Calculated properties

## Ru(C6H6)(tmm) adsorbed on Ru(0001) precovered with 12.6 O per nm², 1.59 nm² cell, tmm: trimethylenemethane
rev-vdW-DF2 results
remark: includes a transfer of charge that depends on the cell, and is probably overstated
q$_{Bader}$(ads): 0.59 e
work-function difference between the surface with and without the adsorbate: -1.77 eV
highest harmonic vibrational frequency of the adsorbate: 3147 cm-1

## SiMe3(NMe2) adsorbed on Mo(110), with half a layer of O in threefold hollows (2×1), coverage 0.89 per nm², intact
r2SCAN+rVV10 results
total Bader charge summed over the adsorbate atoms, net of nuclear charge: 0.10 e
ΔΦ$_{ads}$: -0.98 eV